First-principles data

crystal; case; method; remark; ΔEv (Ev minus that of the wurtzite film, anion-referenced) [eV]; conduction-band edge referenced to that of the wurtzite film, with anion-site alignment [eV]
layered hexagonal (held flat) AlN with Ca on 16.7% of the cation sites and Ti on 16.7% of the cation sites; clamped to the wurtzite phase's (0001) plane at -1% biaxial strain, one quasi-random Al32Ca8Ti8N48 cell; HSE06 on r2SCAN+rVV10 geometries; not checked against measurements; 0.50; -0.36
Mg-Zr co-doped h-BN-like AlN (8.33% Mg, 8.33% Zr of cation sites), constrained to be planar; clamped to the wurtzite phase's (0001) plane at +2% biaxial strain, one quasi-random Al40Mg4Zr4N48 cell; HSE06 on r2SCAN+rVV10 geometries; not checked against measurements; 0.93; 0.07
layered hexagonal GaN doped with 16.7 cat% In, held flat; clamped to the wurtzite phase's (0001) plane at -2% biaxial strain, one quasi-random Ga40In8N48 cell; HSE06 on r2SCAN+rVV10 geometries; not checked against measurements; -0.25; -0.21
layered hexagonal (held flat) ZnO with Be on 25% of the cation sites; clamped to the wurtzite phase's (0001) plane at 0% biaxial strain, one quasi-random Zn36Be12O48 cell; HSE06 on r2SCAN+rVV10 geometries; not checked against measurements; 0.10; 0.19
layered hexagonal (held flat) GaN with Zn on 8.33% of the cation sites and Zr on 8.33% of the cation sites; clamped to the wurtzite phase's (0001) plane at +2% biaxial strain, one quasi-random Ga40Zn4Zr4N48 cell; HSE06 on r2SCAN+rVV10 geometries; not checked against measurements; 0.36; 0.23
layered hexagonal ZnO doped with 8.33 cat% Be, held flat; clamped to the wurtzite phase's (0001) plane at +1% biaxial strain, one quasi-random Zn44Be4O48 cell; HSE06 on r2SCAN+rVV10 geometries; not checked against measurements; 0.16; 0.37
Si-doped layered hexagonal AlN with charge-compensating cation vacancies (Si on 6.25%, vacancies on 2.08% of cation sites), layers held flat; clamped to the wurtzite phase's (0001) plane at 0% biaxial strain, one quasi-random Al44Si3N48 cell; HSE06 on r2SCAN+rVV10 geometries; not checked against measurements; 0.13; 0.74